Simulation summary

clean (110) facet of W, reaction [C4H12NSi]* + Mo(NMe2)4 → NMe2* + [C4H12NSi]Mo(NMe2)3* (Mo(NMe2)4 = tetrakis(dimethylamido)molybdenum) at a full inhibitor layer of bis(dimethylamino)dimethylsilane (bound by SiMe2(NMe2)2 → SiC4H12N* + C2H6N*; 1.3 per nm²), 1.48 nm² supercell, gas pressure 10 Pa by transition-state theory on r2SCAN+rVV10 (remark: not checked against measurements; from a constrained structure, not a true saddle; with estimated vibrations) → log10 of the prefactor of the reaction from the adsorbed state in s⁻¹ (250 °C) 8.6, log10 of the rate constant of the reaction from the adsorbed state in s⁻¹ (250 °C) -27.1
clean (111) facet of Cu, reaction [C2H5O]* + RuCp2 → C5H5* + [C2H5O]Ru(C5H5) (RuCp2 = bis(cyclopentadienyl)ruthenium) at a full inhibitor layer of ethanol (bound by EtOH → C2H5O* + ½ H2; 4.7 per nm²), less one molecule per cell,, 1.48 nm² supercell, gas pressure 10 Pa by transition-state theory on r2SCAN+rVV10 (remark: not checked against measurements; a lower path may exist; an inhibitor lifts off the surface, over an unknown barrier; from a constrained structure, not a true saddle; the true top may be higher; with estimated vibrations) → log10 of the prefactor of the reaction from the adsorbed state in s⁻¹ (250 °C) 12.7, log10 of the rate constant of the reaction from the adsorbed state in s⁻¹ (250 °C) -14.2
amorphous SiO2 with 4.1 OH per 100 Å² of surface, reaction [C2H3O2]* + HfCp(NMe2)3 → NMe2* + [C2H3O2]Hf(C5H5)(NMe2)2 (HfCp(NMe2)3 = (cyclopentadienyl)tris(dimethylamido)hafnium) at a full inhibitor layer of acetic acid (bound by AcOH + OH* → C2H3O2* + H2O; 3.4 per nm²), less one molecule per cell,, 1.45 nm² supercell, gas pressure 10 Pa by transition-state theory on r2SCAN+rVV10 (remark: not checked against measurements; an unconfirmed saddle; one patch of a glass that a learned potential made; the slab has a lower form; with estimated vibrations) → log10 of the prefactor of the reaction from the adsorbed state in s⁻¹ (250 °C) 10.2, log10 of the rate constant of the reaction from the adsorbed state in s⁻¹ (250 °C) -1.3
amorphous Al2O3 with 7.2 OH per nm², reaction [C5H7O2]* + Hf(NMe2)4 → NMe2* + [C5H7O2]Hf(NMe2)3* (Hf(NMe2)4 = tetrakis(dimethylamido)hafnium) at a full inhibitor layer of acetylacetone (enol) (bound by Hacac + OH* → C5H7O2* + H2O; 3.6 per nm²), less one molecule per cell,, 1.11 nm² cell, gas at 10 Pa by transition-state theory on r2SCAN+rVV10 (remark: not checked against measurements; an unconfirmed saddle; one patch of a glass that a learned potential made; the slab has a lower form; with estimated vibrations) → log10 of the prefactor of the reaction from the adsorbed state in s⁻¹ (250 °C) 7.6, log10 of the rate constant of the reaction from the adsorbed state in s⁻¹ (250 °C) -15.6
amorphous Si3N4 with 4.3 NH2 and 4.3 NH per nm², reaction [C5HF6O2]* + HfCp(NMe2)3 → NMe2* + [C5HF6O2]Hf(C5H5)(NMe2)2 (HfCp(NMe2)3 = (cyclopentadienyl)tris(dimethylamido)hafnium) at a full inhibitor layer of hexafluoroacetylacetone (enol) (bound by Hhfac + NH2* → C5HO2F6* + NH3; 1.7 per nm²), less one molecule per cell,, 1.16 nm² cell, gas at 10 Pa by transition-state theory on r2SCAN+rVV10 (remark: not checked against measurements; a higher saddle may lie on the way; from a constrained structure, not a true saddle; its edge-sharing tetrahedra may be unusually reactive; one patch of a glass that a learned potential made; other bonds change too; the slab has a lower form; with estimated vibrations) → log10 of the prefactor of the reaction from the adsorbed state in s⁻¹ (250 °C) 11.1, log10 of the rate constant of the reaction from the adsorbed state in s⁻¹ (250 °C) -10.4
clean (0001) facet of Ru, reaction AlCl3 → AlCl2* + Cl* at a full inhibitor layer of aniline (bound by aniline → C6H6N* + ½ H2; 1.9 per nm²), less one molecule per cell,, 1.57 nm² supercell, gas pressure 10 Pa by transition-state theory on r2SCAN+rVV10 (remark: not checked against measurements; with estimated vibrations) → log10 of the prefactor of the reaction from the adsorbed state in s⁻¹ (250 °C) 13.1, log10 of the rate constant of the reaction from the adsorbed state in s⁻¹ (250 °C) 12.3
amorphous HfO2 with 6.7 OH per 100 Å² of surface, reaction [C5H7O2]* + Hf(NEtMe)4 → NEtMe* + [C5H7O2]Hf(NEtMe)3* (Hf(NEtMe)4 = tetrakis(ethylmethylamido)hafnium) at a full inhibitor layer of acetylacetone (enol) (bound by Hacac + OH* → C5H7O2* + H2O; 3.3 per nm²), less one molecule per cell,, 1.19 nm² supercell, gas pressure 10 Pa by transition-state theory on r2SCAN+rVV10 (remark: not checked against measurements; crowded by its periodic images; from a constrained structure, not a true saddle; one patch of a glass that a learned potential made; with estimated vibrations) → log10 of the prefactor of the reaction from the adsorbed state in s⁻¹ (250 °C) 8.0, log10 of the rate constant of the reaction from the adsorbed state in s⁻¹ (250 °C) -14.0
pristine (100) surface of TiN, reaction [C5H9O2]* + Ru(tmm)(CO)3 → [C5H9O2]Ru(tmm)(CO)2* + CO (Ru(tmm)(CO)3 = tricarbonyl(trimethylenemethane)ruthenium) at a full inhibitor layer of pivalic acid (bound by tBuCOOH → C5H9O2* + ½ H2; 3.9 per nm²), less one molecule per cell,, 1.78 nm² supercell, gas pressure 10 Pa by transition-state theory on r2SCAN+rVV10 (remark: not checked against measurements; from a constrained structure, not a true saddle; with estimated vibrations) → log10 of the prefactor of the reaction from the adsorbed state in s⁻¹ (250 °C) 11.3, log10 of the rate constant of the reaction from the adsorbed state in s⁻¹ (250 °C) -42.4